Calculated properties

| Formula | Symmetry | System | Theory | Remark | Result |
|---|---|---|---|---|---|
| elemental silicon-I | - | complex of the H interstitial and a Te substitutional, in its lowest form at each charge | HSE | - | charge-state +1 relaxation volume, Fermi level pinned to the valence band edge 15.7 Å3; relaxation volume in charge state +1 with the Fermi level at the conduction band minimum 12.9 Å3; change in formation energy per unit tensile biaxial strain in the (001) plane for charge state +1 with the Fermi level at the valence band maximum -121 meV/%; strain sensitivity of the defect formation energy under [110] uniaxial tensile stress, signed minimum over orientations (q = +1, Fermi level at VBM) -68 meV/%; strain coefficient of the formation energy (tension positive) for uniaxial loading along [110] with free lateral relaxation, most positive over orientations, charge +1, Fermi level at E_V -45 meV/% |
| diamond-cubic germanium | Fd-3m | S substitutional, in its lowest form at each charge | DD-r²SCAN | - | relaxation volume of the defect with charge 0 3.2 Å3; strain derivative of the formation energy in charge state 0 under tensile biaxial strain in the (001) plane -19 meV/%; dE_f/dε for uniaxial stress ∥ [110] (ε > 0 in tension, q = 0, min. over orientations) -53 meV/%; maximum ∂E_form/∂ε over orientations, uniaxial tension along [110] with lateral relaxation, charge state 0 34 meV/% |
| zinc-blende indium monophosphide | - | complex of a Si substitutional on In and an O substitutional on P, in its lowest form at each charge | DD-r²SCAN | - | charge-state +2 relaxation volume, Fermi level pinned to the valence band edge -12.1 Å3; relaxation volume in charge state +2 with the Fermi level at the conduction band minimum 16.0 Å3; min. slope of formation energy vs. (001) biaxial tensile strain across orientational variants of the defect, q = +2, E_F = VBM 16 meV/%; largest (most positive) strain derivative of the formation energy among defect orientations, (001) biaxial tension, charge state +2, Fermi level at the valence band maximum 114 meV/%; strain sensitivity of the defect formation energy under [110] uniaxial tensile stress, signed minimum over orientations (q = +2, Fermi level at VBM) -10 meV/%; strain coefficient of the formation energy (tension positive) for uniaxial loading along [110] with free lateral relaxation, most positive over orientations, charge +2, Fermi level at E_V 92 meV/% |
| α-quartz silicon(IV) oxide | - | complex of a Mg substitutional on Si and a C substitutional on O, in its lowest form at each charge | r²SCAN | the spin is unsure; not checked against measurements | relaxation volume of the defect with charge 0 -2.1 Å3 |
| ZrSiO4 | I41/amd | interstitial Ni, in the lowest form on its migration path | r²SCAN | not checked against measurements | charge-state +2 relaxation volume, Fermi level pinned to the valence band edge 7.6 Å3; relaxation volume in charge state +2 with the Fermi level at the conduction band minimum 16.4 Å3 |
| wurtzite gallium mononitride | - | complex of a Mn substitutional on Ga and a Mg substitutional on Ga, in its lowest form at each charge | r²SCAN | not checked against measurements | charge-state +1 relaxation volume, Fermi level pinned to the valence band edge 1.7 Å3; relaxation volume in charge state +1 with the Fermi level at the conduction band minimum 7.4 Å3; change in formation energy per unit tensile biaxial strain in the (001) plane for charge state +1 with the Fermi level at the valence band maximum -75 meV/%; first derivative of the defect formation energy with respect to tensile strain, [100] uniaxial stress, q = +1, Fermi level pinned at the top of the valence band -25 meV/% |
| rhombohedral lanthanum aluminium oxide | R-3c | complex of a Ca substitutional on La and a Ca substitutional on La, in its lowest form at each charge | DD-r²SCAN | rough, as the host's stress is far from linear; not checked against measurements | charge-state +1 relaxation volume, Fermi level pinned to the valence band edge -2.8 Å3; relaxation volume in charge state +1 with the Fermi level at the conduction band minimum -4.1 Å3 |
| HfSiO4 | I41/amd | Si on Hf's site next to Si on Hf's site, in its lowest form at each charge | HSEsol | not checked against measurements | charge-state +1 relaxation volume, Fermi level pinned to the valence band edge 9.3 Å3; relaxation volume in charge state +1 with the Fermi level at the conduction band minimum 12.9 Å3 |